[HSE] Re2SeTe3 [P-1]: calculated largest spacing between adjacent energy levels near the Fermi level = 0.918 eV, calculated energy gap between occupied and unoccupied states = 0.918 eV